{"formula": "Zr at an Al site of the [1-10] Σ9 (221) symmetric tilt grain boundary in NiAl with the CsCl structure", "case": "Al substitutional site, 2.3 Å off the boundary plane, 1 solute/0.74 nm²", "xc": "r2SCAN meta-GGA", "remark": "not checked against measurements", "segregation energy from a substitutional site in bulk NiAl (negative if bound) [eV]": -0.54}